Simulation summary

Task: estimate the transition-state theory on RPBE//r2SCAN+rVV10 result for the reaction BH3(g) → BH2* + H* (dissociative adsorption; BH2 goes to the Si rest atom and H to the Si adatom) at an adatom and the nearest rest atom (bare Si and bare Si) on clean Si(111)-2×2 with adatoms (1.54 nm² cell) (remark: r2SCAN+rVV10 missed its lab check on barriers).
Answer: log10 of the rate coefficient in s⁻¹ for crossing the barrier out of the adsorbed state at 400 °C 7.2, log10 of the rate coefficient in s⁻¹ for crossing the barrier out of the adsorbed state at 600 °C 8.4, log10 of the rate coefficient in s⁻¹ for crossing the barrier out of the adsorbed state at 800 °C 9.1 and log10 of the rate coefficient in s⁻¹ for crossing the barrier out of the adsorbed state at 1000 °C 9.6

Task: estimate the transition-state theory on ωB97M-V//r2SCAN+rVV10 result for the reaction O-MoOCl3* + H2O → O-MoCl3(OH)2* (addition across a double bond; following O-H* + MoOCl4 → O-MoOCl3* + HCl; the grafted Mo is bonded to one O of the surface) on silanol-terminated SiO2(101) in the α-cristobalite structure, αOH = 4.9 OH/nm² (single silanols only) (in-plane supercell area 1.63 nm²) (remark: not checked against measurements; a higher saddle may lie on the way).
Answer: log10 of the rate coefficient in s⁻¹ for crossing the barrier out of the adsorbed state at 300 °C -4.7 and log10 of the rate coefficient in s⁻¹ for crossing the barrier out of the adsorbed state at 400 °C -2.2